First-principles data

Ga3PAs2 (I-4m2) by r²SCAN+rVV10 => volume 21.7 Å³/atom
rhombohedral ordered LiTa0.5Nb0.5O3 (#148), -1.5% biaxial strain in the (11-20) plane by PBE => theoretical energy band gap 2.85 eV
monoclinic Zr3Si2O10 (#12) by MACE-MPA-0 (machine-learned potential) => incompressibility 77 GPa
orthorhombic Nb2O5 (#65), -2.4% uniaxial strain along [100] by WC => strain energy per atom 5.653 meV per atom, σ (uniaxial, tension positive) -5.440 GPa
hexagonal Ge3P4 (#176) by PET-OMAD-S (machine-learned potential) => Voigt–Reuss–Hill shear modulus 20.73 GPa, E_VRH 54.49 GPa, elastic tensor component C11 75.80 GPa, elastic tensor component C12 40.85 GPa, elastic tensor component C13 32.08 GPa, elastic tensor component C33 78.86 GPa
L12 FePt3 by r2SCAN (remark: not the ground state) => magnetization M 1.19 μB per atom; vs experimental value: FePt3 (disordered, Fm-3m): saturation moment per atom = 1 μB (disordered by plastic deformation, 24.9 at.% Fe)
orthorhombic W2CoPtP2 (#31), -0.5% biaxial strain in the (001) plane by PBE => density of electronic states g(E) within roughly 0.4 eV on either side of the Fermi level 0.611 states/eV per atom, strain energy per atom 0.868 meV per atom, mean in-plane stress (negative in compression) -1.965 GPa
orthorhombic LiH2N (#56) by PBE+D3(BJ) => E − E(I-4) 20.33 meV per atom